Computed values

unsupported (001) nanosheet comprising 6 cationic layers of antipolar Pbca-HfO2, indexing cell: 10.0 × 5.2 × 5.0 Å, surfaces: bare, defects per 52 Å² cell: 2 Y_Hf and 1 V_O, dopant position: second cation layer; r2SCAN+rVV10 (remark: not checked against measurements; includes a lasting rearrangement of the host; includes a move of the O vacancy to the surface); mean effective coordination number of Y: 6.1; mean bond length of Y: 2.235 Å; mean Bader charge of Y: 2.22 e; shortest distance from Y to Y: 3.40 Å; shortest distance from Y to O vacancy: 2.56 Å; mean change in the bond vectors far from the dopants: 0.04 Å